Calculated properties

Compound  Symmetry  Case  Method  Average distance from each atom to its closest neighbor [Å]  Shortest P–X distance (X in the first shell) [Å]  Distance from phosphorus to the furthest atom in its first coordination sphere [Å]
Mo₃P  I4̄2m  ε = -2.25% along [001], all other strain components zero  PBEsol  2.435  2.418  2.475